According to RPBE on rescaled PBEsol geometries, cleavage through a sheet of interstitial C in the (0001) plane of Co (P63/mmc) (4.78 C per nm² or 1 per 4 primitive cells of the plane, neutral cell, cut between atomic planes 1.98 Å apart) (remark: not checked against measurements) has a change in the rigid work of separation per C atom (from the pure crystal's) of 0.42 eV, a peak traction (in rigid separation, estimated at PBEsol's peak opening) of 34.4 GPa and a relative change in the peak traction (from the pure crystal's, estimated at PBEsol's peak opening) of 18.9 %.